Simulation summary

Crystal & Case & Functional & Remark & Result \\
\hline
the fcc Ir(001) / 6.8 C atoms per nm² / fcc Ir(001) junction & listed from the bottom up, close-packed rows parallel & RPBE & the same calculation in r2SCAN missed its lab check; an idealized interface & work of separation (at the weakest cut) 3.52 J/m² \\
Sigma 25 (430)[001] symmetric tilt CSL boundary in Mo (BCC) & - & RPBE & not checked against measurements & work of separation 4.12 J/m² \\
Σ77 (8-23)[11-2] symmetric tilt grain boundary in fcc Al & - & GGA-PBEsol & not checked against measurements & work of separation 1.83 J/m² \\
Σ65 (11 3 0)[001] symmetric tilt grain boundary in bcc W & - & r²SCAN & not checked against measurements & work of separation 5.57 J/m² \\
Σ25 [001](710) symmetrical tilt grain boundary in face-centered cubic copper & - & GGA-PBEsol & not checked against measurements; a lower structure may exist; may depend on the cell's size & work of separation 3.00 J/m² \\